DFT results

## alpha-cristobalite SiO₂ (101) surface carrying 4.9 × 10¹⁴ single silanols/cm², band of the bend of OH bonded to Hf and Si (mixed with the Si-O stretch of OH bonded to Si; bend of OH bonded to Si; the higher in wavenumber of 2 such; 2 modes per cell) at the reacting site before the step Hf-O-H* + AlMe3 → Hf-O-AlMe2* + CH4 (earlier: HfCl4 binds at O-H and loses Cl as HCl, then H2O replaces the grafted group's Cl with OH, releasing HCl (three times)), 1.6 nm² cell
r2SCAN+rVV10 results
remark: not checked against measurements
infrared intensity (per cell, field normal to the surface): 17 km/mol